Simulation summary

orthorhombic BiCsInSb (Cmme); r²SCAN+rVV10; bulk modulus: 20 GPa
orthorhombic lithium tellurate (Cmmm); r²SCAN+rVV10; bulk modulus: 66 GPa